Simulation summary

With OFR2, we obtain for CsOsF₆ [R3̄m] (+0.5% uniaxial deformation along [11̄00]) (remark: doubtful) an electron effective mass m* of 5.80 m0. With MACE-MPA-0 (machine-learned potential), we obtain for MgCdCoAs₂O₈ [P1] (under biaxial strain of +1.6% in the (001) plane) a V/N of 13.8 A^3/atom. With PET-OMat-S (machine-learned potential), we obtain for In3P2As [I4/mmm] a lowest zone-center optical phonon frequency (negative if imaginary) of 20.63 cm^-1. Calculations on RuBi₂ [Fm3̄m] with r2SCAN yield a V/N of 24.5 A^3/atom. With PET-MAD-S 1.6 (machine-learned potential), we obtain for Ta [Im3̄m] (under biaxial strain of +1% in the (111) plane, other dimensions fixed) a strain energy of 3.492 meV/atom and an average in-plane stress (tensile positive) of 3.006 GPa. Calculations on Ni₂CuGa [P4/mmm] with HSE06 yield a compression modulus of 173 GPa. With PBEsol, we obtain for CaLu₂O₄ [Fd3̄m] (remark: doubtful) a reciprocal of the direction-averaged inverse hole effective mass of 1.682 m0. Calculations on K2MnGeF6 [R-3] with r2SCAN (remark: doubtful: two programs disagree under PBEsol) yield an electron effective mass m* of 0.97 m0. With MEAM (force field), we obtain for MnFeCo₃Ni₃ [Cccm] (under biaxial strain of +2% in the (001) plane) a V/N of 11.4 A^3/atom. Calculations on NaLiBeGeSe₄ [I4̄] (+1% strain along [001], no Poisson relaxation) with r2SCAN yield an electron effective mass m* of 0.71 m0. Calculations on Ba₃HfZr₂As₆ [C2/m] with r2SCAN yield a mean As-site bond distance (CN = 3) of 2.784 Å. With PBEsol, we obtain for Lu4FeCd3 [P4/mmm] an elastic stiffness c33 of 92.06 GPa, an elastic stiffness c44 of 51.35 GPa, a Poisson's ratio from the Hill-averaged bulk and shear moduli of 0.303, a longitudinal sound speed in the polycrystalline material of 3.389 km/s, an aggregate shear-wave velocity VS of 1.800 km/s and a θD^el of 215.2 K. With MACE-MPA-0 (machine-learned potential), we obtain for Ti₃Re₈Al [P3m1] an E_f of -0.15 eV/atom. With LDA, we obtain for Bi₃Se₄ [R3̄m] (+2% uniaxial deformation along [0001]) a computed band gap of 0.00 eV. Calculations on TaRuCoGa [F-43m] (-1% biaxial strain in the (111) plane) with LDA yield a mean density of states in a window of roughly ±0.2 eV centred on EF of 0.730 states/eV per atom, an average Fermi velocity of 2.515 10⁵ m/s, a spin polarization near the Fermi level of 19.80 %, a largest atomic spin magnetic moment of 0.513 μ_B, a MAE (positive for easy axis) of -0.002 meV/atom and a magnetocrystalline anisotropy energy per unit volume (positive values favor an easy axis) of -0.028 MJ/m³. With PBEsol+U, we obtain for CeLu₂In₃ [P4/mmm] a V/N of 24.4 A^3/atom.